We ran LAK on r²SCAN geometries on a Zn atom (bonded to 3 O; to 4 O without the defect; 3.58 Å from the defect) at an O vacancy holding one H (charge -1; as H on metal; the missing O was bonded to 2 In and 1 Zn; nearest metals In at 1.9 Å, In at 2.0 Å, In at 2.6 Å, Ga at 3.2 Å and Ga at 3.3 Å) in amorphous InGaZnO4 generated with a cooling rate of 270 K/ps (remark: such values missed their lab check; a learned potential made the glass; metals trap two of the electrons, and in HSE06 such forms are almost never as stable as charge +1; includes a lasting rearrangement of the glass) and found that its ⁶⁷Zn NMR quadrupolar coupling parameter C_Q is 50.6 MHz.